Computed values

We ran r2SCAN+rVV10 on C18H14N2O4Zn (space group C2/c) and found that its first-neighbor distance r(H–C) is 1.08 Å, its first-neighbor distance r(C–O) is 1.24 Å, its first-neighbor distance r(N–C) is 1.34 Å, its shortest C–C distance is 1.38 Å and its first-neighbor distance r(Zn–O) is 1.95 Å.
When Hf2PS (space group R3m) is calculated with r²SCAN, the first-neighbor distance r(Hf–P) is 2.55 Å and the first-neighbor distance r(Hf–S) is 2.64 Å.
We ran r²SCAN on As2Cu2LaO4Te2 (space group C2/m) and found that its first-neighbor distance r(As–O) is 1.73 Å, its first-neighbor distance r(La–O) is 2.46 Å and its first-neighbor distance r(Cu–Te) is 2.58 Å.
When AsSbZr2 (space group P63/mmc) is calculated with r²SCAN, the first-neighbor distance r(Zr–As) is 2.69 Å and the first-neighbor distance r(Zr–Sb) is 2.96 Å.